Calculated properties

formula & system & functional & remark & result \\
\hline
amorphous Ga-Zn oxide (Ga:Zn = 1:5) & Zn atom (neighbours O at 1.93, 1.98, 2.01 and 2.09 Å; nearest metal Zn at 2.76 Å; 2.12 Å from the defect) at an O vacancy holding one H (charge 0; as H on metal; the missing O was bonded to 4 Zn; nearest metals Zn at 1.8 Å, Zn at 1.9 Å, Zn at 2.1 Å, Zn at 2.4 Å and Zn at 3.6 Å) & LAK on r2SCAN geometries & a learned potential made the glass; this form is never the stable one in HSE06 & net s spin on the atom (in its PAW sphere) 0.003 electrons; net p spin on the atom (in its PAW sphere) 0.003 electrons; net d spin on the atom (in its PAW sphere) 0.002 electrons \\
amorphous InGaZnO4 (cooled at 270 K/ps) & H atom (neighbours Zn at 1.75 Å (which has 3 O), In at 1.88 Å (4 O); nearest O at 2.65 and 2.68 Å) at an O vacancy holding one H (charge 0; as H on metal; the missing O was bonded to 2 In and 1 Zn; nearest metals In at 2.0 Å, Zn at 2.1 Å, In at 2.6 Å, Ga at 3.2 Å and Ga at 3.3 Å) & LAK on r2SCAN geometries & a learned potential made the glass; it may ionize in a larger cell; this form is never the stable one in HSE06 & net s spin on the atom (in its PAW sphere) 0.003 electrons \\
non-crystalline Ga-Zn oxide of metal composition Ga:Zn = 2:1 & Ga atom (neighbours O at 1.81, 1.88, 1.88 and 1.89 Å; nearest metal Ga at 2.88 Å; 2.05 Å from the defect) at an O vacancy (charge +1; the missing O was bonded to 2 Ga and 2 Zn; nearest metals Zn at 1.8 Å, Zn at 1.8 Å, Ga at 2.1 Å, Ga at 2.4 Å and Ga at 3.5 Å) & LAK on r2SCAN geometries & a learned potential made the glass; this form is never the stable one in HSE06 & net s spin on the atom (in its PAW sphere) 0.001 electrons; net p spin on the atom (in its PAW sphere) -0.001 electrons; net d spin on the atom (in its PAW sphere) 0.005 electrons \\
non-crystalline In-Ga oxide of metal composition In:Ga = 2:1 & In atom (neighbours O at 2.06, 2.10, 2.16 and 2.16 Å; nearest metal In at 3.18 Å; 2.01 Å from the defect) at an O vacancy (charge +1; the missing O was bonded to 2 In and 1 Ga; nearest metals In at 2.0 Å, Ga at 2.0 Å, In at 2.0 Å, In at 3.5 Å and In at 3.9 Å) & DFT-r2SCAN & a learned potential made the glass; the structure isn't a minimum in HSE06; it may ionize in a larger cell; this form is never the stable one in HSE06 & net s spin on the atom (in its PAW sphere) 0.053 electrons; net p spin on the atom (in its PAW sphere) 0.033 electrons; net d spin on the atom (in its PAW sphere) 0.007 electrons \\
amorphous In-Ga-Zn oxide (In:Ga:Zn = 4:1:1) & O atom (neighbours In at 2.10 Å (which has 4 O), Zn at 2.13 Å (5 O), In at 2.27 Å (6 O), In at 2.29 Å (4 O); 3.31 Å from the defect) at an O vacancy with one H 3.5 Å away (charge 0; as H on metal; the missing O was bonded to 2 In, 1 Ga and 1 Zn; the metals nearest to the vacant site are Zn at 1.9 Å, In at 1.9 Å, Zn at 2.7 Å, In at 2.7 Å and In at 3.5 Å) & HSE06 on r2SCAN geometries & a learned potential made the glass; it may ionize in a larger cell; this form is never the stable one in HSE06 & net s spin on the atom (in its PAW sphere) 0.008 electrons; net p spin on the atom (in its PAW sphere) 0.049 electrons \\
non-crystalline Ga-Zn oxide of metal composition Ga:Zn = 1:1 & O atom (neighbours Ga at 1.87 Å (which has 5 O), Ga at 1.91 Å (3 O), Zn at 1.98 Å (4 O); 2.33 Å from the defect) at an O vacancy holding one H (charge 0; as H on metal; the missing O was bonded to 2 Ga and 2 Zn; nearest metals Ga at 1.7 Å, Ga at 1.9 Å, Zn at 2.2 Å, Zn at 2.4 Å and Zn at 3.5 Å) & LAK on r2SCAN geometries & a learned potential made the glass; this form is never the stable one in HSE06 & net s spin on the atom (in its PAW sphere) 0.005 electrons; net p spin on the atom (in its PAW sphere) 0.053 electrons \\
amorphous In-Ga-Zn oxide (In:Ga:Zn = 4:2:3) & O atom (neighbours Zn at 1.91 Å (which has 4 O), Zn at 1.97 Å (4 O), In at 2.15 Å (5 O), In at 2.36 Å (6 O); 2.5 Å from the defect) at an O vacancy with one H 3.5 Å away (charge 0; as H on metal; the missing O was bonded to 1 In, 1 Ga and 2 Zn; the metals nearest to the vacant site are In at 1.7 Å, In at 2.2 Å, In at 2.3 Å, Zn at 2.9 Å and Ga at 3.4 Å) & HSE06 on r2SCAN geometries & a learned potential made the glass; this form is never the stable one in HSE06 & net s spin on the atom (in its PAW sphere) 0.003 electrons; net p spin on the atom (in its PAW sphere) 0.038 electrons \\
amorphous phase of In-Ga-Zn-O with 3:2:1 cation stoichiometry & In atom (neighbours O at 2.07, 2.11, 2.21, 2.21 and 2.29 Å; nearest metal Zn at 3.32 Å; 5.21 Å from the defect) at an O vacancy holding one H (charge 0; as H on metal; the missing O was bonded to 2 In, 1 Ga and 1 Zn; nearest metals Zn at 1.9 Å, Ga at 2.0 Å, In at 2.5 Å, In at 3.0 Å and In at 3.6 Å) & DFT-r2SCAN & a learned potential made the glass; it may ionize in a larger cell; this form is never the stable one in HSE06 & net s spin on the atom (in its PAW sphere) 0.018 electrons; net p spin on the atom (in its PAW sphere) 0.006 electrons; net d spin on the atom (in its PAW sphere) 0.000 electrons \\
non-crystalline Ga-Zn oxide of metal composition Ga:Zn = 1:2 & H atom (neighbours Ga at 1.68 Å (which has 4 O), Zn at 1.93 Å (3 O); nearest O at 2.60 and 2.66 Å) at an O vacancy holding one H (charge 0; as H on metal; the missing O was bonded to 1 Ga and 3 Zn; nearest metals Ga at 2.0 Å, Zn at 2.0 Å, Zn at 2.5 Å, Zn at 2.5 Å and Zn at 2.8 Å) & HSE06 on r2SCAN geometries & a learned potential made the glass; this form is never the stable one in HSE06 & net s spin on the atom (in its PAW sphere) 0.010 electrons \\
amorphous In-Zn oxide (In:Zn = 2:1) & O atom (neighbours In at 2.09 Å (which has 4 O), In at 2.15 Å (5 O), In at 2.20 Å (4 O); 2.6 Å from the defect) at an O vacancy with one H 2.6 Å away (charge 0; as H on metal; the missing O was bonded to 3 In and 1 Zn; the metals nearest to the vacant site are In at 1.8 Å, Zn at 1.9 Å, In at 2.2 Å, In at 2.7 Å and In at 3.4 Å) & DFT-r2SCAN & a learned potential made the glass; the structure isn't a minimum in HSE06; it may ionize in a larger cell; this form is never the stable one in HSE06 & net s spin on the atom (in its PAW sphere) 0.004 electrons; net p spin on the atom (in its PAW sphere) 0.048 electrons \\
amorphous In-Zn oxide (In:Zn = 1:5) & In atom (neighbours O at 2.13, 2.15, 2.17, 2.23, 2.32 and 2.36 Å; nearest metal Zn at 3.15 Å; 5.19 Å from the defect) at an O vacancy with one H 2.7 Å away (charge 0; as H on metal; the missing O was bonded to 1 In and 2 Zn; the metals nearest to the vacant site are In at 1.7 Å, Zn at 2.2 Å, Zn at 2.5 Å, Zn at 2.6 Å and Zn at 3.1 Å) & DFT-r2SCAN & a learned potential made the glass; this form is never the stable one in HSE06 & net s spin on the atom (in its PAW sphere) -0.001 electrons; net p spin on the atom (in its PAW sphere) 0.000 electrons; net d spin on the atom (in its PAW sphere) 0.001 electrons \\
amorphous Ga2O3 & Ga atom (neighbours O at 1.82, 1.84, 1.86 and 1.86 Å; nearest metal Ga at 2.97 Å; 4.01 Å from the defect) at an O vacancy holding one H (charge 0; as H on metal; the missing O was bonded to 3 Ga; nearest metals Ga at 1.9 Å, Ga at 2.1 Å, Ga at 2.1 Å, Ga at 3.1 Å and Ga at 3.6 Å) & HSE06 on r2SCAN geometries & a learned potential made the glass; this form is never the stable one in HSE06 & net s spin on the atom (in its PAW sphere) 0.008 electrons; net p spin on the atom (in its PAW sphere) 0.007 electrons; net d spin on the atom (in its PAW sphere) 0.001 electrons \\
amorphous phase of In-Ga-Zn-O with 3:1:2 cation stoichiometry & Ga atom (neighbours O at 1.85, 1.87 and 1.89 Å; nearest metal Zn at 2.89 Å; 1.78 Å from the defect) with the most spin in its sphere at an O vacancy with one H 3.6 Å away (charge 0; as H on metal; the missing O was bonded to 3 In and 1 Ga; the metals nearest to the vacant site are Zn at 1.7 Å, Ga at 1.8 Å, In at 2.5 Å, Zn at 2.9 Å and Zn at 3.5 Å) & DFT-r2SCAN & a learned potential made the glass; this form is never the stable one in HSE06 & net s spin on the atom (in its PAW sphere) 0.080 electrons; net p spin on the atom (in its PAW sphere) 0.092 electrons; net d spin on the atom (in its PAW sphere) 0.011 electrons \\
amorphous phase of In-Ga-Zn-O with 2:3:1 cation stoichiometry & Ga atom (neighbours O at 1.88, 1.91 and 1.91 Å; nearest metal Zn at 2.66 Å; 3.56 Å from the defect) with the most spin in its sphere at an O vacancy holding one H (charge 0; as H on metal; the missing O was bonded to 1 In, 2 Ga and 1 Zn; nearest metals Ga at 1.8 Å, Ga at 2.2 Å, In at 2.4 Å, Zn at 2.9 Å and Ga at 3.6 Å) & HSE06 on r2SCAN geometries & a learned potential made the glass; it may ionize in a larger cell; this form is never the stable one in HSE06 & net s spin on the atom (in its PAW sphere) 0.163 electrons; net p spin on the atom (in its PAW sphere) 0.079 electrons; net d spin on the atom (in its PAW sphere) 0.011 electrons \\
non-crystalline In-Ga oxide of metal composition In:Ga = 1:1 & Ga atom (neighbours O at 1.84, 1.84 and 1.91 Å; H at 1.61 Å; nearest metal Ga at 3.20 Å; 1.61 Å from the defect) at an O vacancy holding one H (charge 0; as H on metal; the missing O was bonded to 1 In and 2 Ga; nearest metals Ga at 1.8 Å, In at 2.1 Å, Ga at 2.8 Å, In at 3.5 Å and Ga at 3.7 Å) & LAK on r2SCAN geometries & a learned potential made the glass; it may ionize in a larger cell; this form is never the stable one in HSE06 & net s spin on the atom (in its PAW sphere) 0.002 electrons; net p spin on the atom (in its PAW sphere) 0.007 electrons; net d spin on the atom (in its PAW sphere) 0.000 electrons \\
amorphous phase of In-Ga-Zn-O with 2:1:2 cation stoichiometry & H atom (neighbours Ga at 1.59 Å (which has 3 O), Zn at 1.76 Å (3 O); nearest O at 2.61 and 2.67 Å) at an O vacancy with one H 3.3 Å away (charge 0; as H on metal; the missing O was bonded to 1 In, 1 Ga and 1 Zn; the metals nearest to the vacant site are In at 1.7 Å, Zn at 2.1 Å, In at 2.2 Å, Ga at 3.4 Å and In at 3.5 Å) & DFT-r2SCAN & a learned potential made the glass; this form is never the stable one in HSE06 & net s spin on the atom (in its PAW sphere) 0.001 electrons \\
non-crystalline In-Ga oxide of metal composition In:Ga = 1:2 & Ga atom (neighbours O at 1.80, 1.87 and 1.96 Å; nearest metal Ga at 2.86 Å; 4.01 Å from the defect) with the most spin in its sphere at an O vacancy holding one H (charge 0; as H on metal; the missing O was bonded to 2 In and 2 Ga; nearest metals Ga at 1.7 Å, Ga at 2.3 Å, In at 2.4 Å, In at 2.6 Å and Ga at 3.6 Å) & LAK on r2SCAN geometries & a learned potential made the glass; it may ionize in a larger cell; this form is never the stable one in HSE06 & net s spin on the atom (in its PAW sphere) 0.159 electrons; net p spin on the atom (in its PAW sphere) 0.099 electrons; net d spin on the atom (in its PAW sphere) 0.004 electrons \\
amorphous phase of In-Ga-Zn-O with 1:4:1 cation stoichiometry & O atom (neighbours Ga at 1.86 Å (which has 4 O), Zn at 1.90 Å (4 O), Ga at 1.98 Å (4 O); 2.57 Å from the defect) at an O vacancy (charge +1; the missing O was bonded to 2 Ga and 1 Zn; nearest metals Ga at 1.7 Å, Ga at 2.5 Å, Zn at 2.6 Å, Ga at 2.9 Å and Ga at 3.5 Å) & LAK on r2SCAN geometries & a learned potential made the glass; it may ionize in a larger cell; this form is never the stable one in HSE06 & net s spin on the atom (in its PAW sphere) 0.013 electrons; net p spin on the atom (in its PAW sphere) 0.041 electrons \\
amorphous phase of In-Ga-Zn-O with 10:1:1 cation stoichiometry & In atom (neighbours O at 2.10, 2.11, 2.13, 2.14 and 2.26 Å; nearest metal In at 3.15 Å; 4.48 Å from the defect) at an O vacancy (charge +1; the missing O was bonded to 2 In and 1 Ga; nearest metals In at 1.8 Å, In at 2.2 Å, Ga at 2.8 Å, In at 3.2 Å and In at 3.5 Å) & HSE06 on r2SCAN geometries & a learned potential made the glass; it may ionize in a larger cell; this form is never the stable one in HSE06 & net s spin on the atom (in its PAW sphere) 0.003 electrons; net p spin on the atom (in its PAW sphere) 0.002 electrons; net d spin on the atom (in its PAW sphere) 0.001 electrons \\
non-crystalline Ga-Zn oxide of metal composition Ga:Zn = 5:1 & Ga atom (neighbours O at 1.83, 1.83, 1.86 and 1.88 Å; nearest metal Ga at 3.14 Å; 4.22 Å from the defect) at an O vacancy (charge +1; the missing O was bonded to 3 Ga; nearest metals Ga at 1.9 Å, Ga at 2.1 Å, Ga at 2.9 Å, Ga at 3.0 Å and Zn at 3.5 Å) & DFT-r2SCAN & a learned potential made the glass; this form is never the stable one in HSE06 & net s spin on the atom (in its PAW sphere) 0.003 electrons; net p spin on the atom (in its PAW sphere) 0.003 electrons; net d spin on the atom (in its PAW sphere) 0.000 electrons \\
amorphous phase of In-Ga-Zn-O with 2:1:3 cation stoichiometry & In atom (neighbours O at 2.06, 2.07, 2.12, 2.28 and 2.51 Å; nearest metal Ga at 2.90 Å; 4.53 Å from the defect) at an O vacancy with one H 2.9 Å away (charge 0; as H on metal; the missing O was bonded to 3 In; the metals nearest to the vacant site are In at 2.1 Å, In at 2.5 Å, In at 2.6 Å, Ga at 2.7 Å and Ga at 3.1 Å) & LAK on r2SCAN geometries & a learned potential made the glass; the structure isn't a minimum in HSE06; it may ionize in a larger cell; this form is never the stable one in HSE06 & net s spin on the atom (in its PAW sphere) 0.002 electrons; net p spin on the atom (in its PAW sphere) 0.000 electrons; net d spin on the atom (in its PAW sphere) 0.000 electrons \\
non-crystalline In-Zn oxide of metal composition In:Zn = 1:1 & H atom (neighbours In at 1.76 Å (which has 3 O), Zn at 2.09 Å (4 O); nearest O at 2.40 and 2.58 Å) at an O vacancy with one H 2.7 Å away (charge 0; as H on metal; the missing O was bonded to 2 In and 1 Zn; the metals nearest to the vacant site are In at 1.7 Å, Zn at 2.1 Å, In at 2.2 Å, In at 3.1 Å and Zn at 3.7 Å) & LAK on r2SCAN geometries & a learned potential made the glass; this form is never the stable one in HSE06 & net s spin on the atom (in its PAW sphere) 0.058 electrons \\
amorphous phase of In-Ga-Zn-O with 2:1:1 cation stoichiometry & H atom (neighbours In at 2.01 Å (which has 5 O), In at 2.25 Å (4 O), In at 2.28 Å (4 O); nearest O at 2.65 and 2.74 Å) at an O vacancy holding one H (charge 0; as H on metal; the missing O was bonded to 3 In and 1 Zn; nearest metals In at 2.0 Å, In at 2.1 Å, In at 2.4 Å, Zn at 2.5 Å and Zn at 3.5 Å) & DFT-r2SCAN & a learned potential made the glass; it may ionize in a larger cell; this form is never the stable one in HSE06 & net s spin on the atom (in its PAW sphere) 0.043 electrons \\
amorphous In-Ga-Zn oxide (In:Ga:Zn = 1:3:6) & H atom (neighbours Ga at 1.64 Å (which has 3 O), In at 2.06 Å (5 O); nearest O at 2.52 and 2.70 Å) at an O vacancy with one H 2.8 Å away (charge 0; as H on metal; the missing O was bonded to 2 In, 1 Ga and 1 Zn; the metals nearest to the vacant site are In at 1.2 Å, Zn at 1.9 Å, Ga at 2.5 Å, In at 3.2 Å and Zn at 3.4 Å) & LAK on r2SCAN geometries & a learned potential made the glass; it may ionize in a larger cell; this form is never the stable one in HSE06 & net s spin on the atom (in its PAW sphere) 0.005 electrons \\
amorphous In-Ga-Zn oxide (In:Ga:Zn = 5:1:6) & In atom (neighbours O at 2.10, 2.13, 2.17, 2.20 and 2.22 Å; nearest metal Zn at 2.99 Å; 2.16 Å from the defect) at an O vacancy with one H 2.7 Å away (charge 0; as H on metal; the missing O was bonded to 1 In and 3 Zn; the metals nearest to the vacant site are Zn at 1.9 Å, Zn at 2.0 Å, In at 2.2 Å, Zn at 2.2 Å and Zn at 3.1 Å) & LAK on r2SCAN geometries & a learned potential made the glass; it may ionize in a larger cell; this form is never the stable one in HSE06 & net s spin on the atom (in its PAW sphere) 0.004 electrons; net p spin on the atom (in its PAW sphere) 0.002 electrons; net d spin on the atom (in its PAW sphere) 0.002 electrons \\
amorphous phase of In-Ga-Zn-O with 1:1:2 cation stoichiometry & O atom (neighbours Ga at 1.82 Å (which has 4 O), Ga at 1.86 Å (3 O), Zn at 1.97 Å (4 O); 3.42 Å from the defect) at an O vacancy with one H 2.2 Å away (charge 0; as H on metal; the missing O was bonded to 2 Ga and 1 Zn; the metals nearest to the vacant site are Ga at 1.9 Å, Zn at 2.5 Å, Ga at 2.7 Å, Zn at 3.1 Å and Zn at 3.2 Å) & LAK on r2SCAN geometries & a learned potential made the glass; this form is never the stable one in HSE06 & net s spin on the atom (in its PAW sphere) 0.008 electrons; net p spin on the atom (in its PAW sphere) 0.065 electrons \\
non-crystalline In-Zn oxide of metal composition In:Zn = 1:2 & In atom (neighbours O at 2.04, 2.09, 2.14, 2.23 and 2.26 Å; nearest metal Zn at 3.03 Å; 3.67 Å from the defect) at an O vacancy with one H 2.4 Å away (charge 0; as H on metal; the missing O was bonded to 2 In and 1 Zn; the metals nearest to the vacant site are In at 1.8 Å, Zn at 1.8 Å, In at 2.4 Å, In at 3.1 Å and Zn at 3.7 Å) & LAK on r2SCAN geometries & a learned potential made the glass; this form is never the stable one in HSE06 & net s spin on the atom (in its PAW sphere) 0.001 electrons; net p spin on the atom (in its PAW sphere) 0.001 electrons; net d spin on the atom (in its PAW sphere) 0.000 electrons \\
non-crystalline In-Ga oxide of metal composition In:Ga = 1:5 & O atom (neighbours Ga at 1.89 Å (which has 3 O), Ga at 1.90 Å (4 O), Ga at 1.92 Å (4 O); 2.17 Å from the defect) at an O vacancy holding one H (charge 0; as H on metal; the missing O was bonded to 1 In and 2 Ga; nearest metals Ga at 1.7 Å, In at 1.9 Å, Ga at 2.3 Å, Ga at 3.3 Å and In at 3.4 Å) & HSE06 on r2SCAN geometries & a learned potential made the glass; this form is never the stable one in HSE06 & net s spin on the atom (in its PAW sphere) 0.010 electrons; net p spin on the atom (in its PAW sphere) 0.044 electrons \\
non-crystalline In-Ga oxide of metal composition In:Ga = 3:1 & In atom (neighbours O at 2.17, 2.24, 2.24, 2.24 and 2.31 Å; nearest metal Ga at 2.96 Å; 1.95 Å from the defect) with the most spin in its sphere at an O vacancy with one H 3.2 Å away (charge 0; as H on metal; the missing O was bonded to 4 In; the metals nearest to the vacant site are In at 1.9 Å, In at 2.0 Å, In at 2.4 Å, In at 3.8 Å and In at 3.8 Å) & DFT-r2SCAN & a learned potential made the glass; it may ionize in a larger cell; this form is never the stable one in HSE06 & net s spin on the atom (in its PAW sphere) 0.125 electrons; net p spin on the atom (in its PAW sphere) 0.057 electrons; net d spin on the atom (in its PAW sphere) 0.005 electrons \\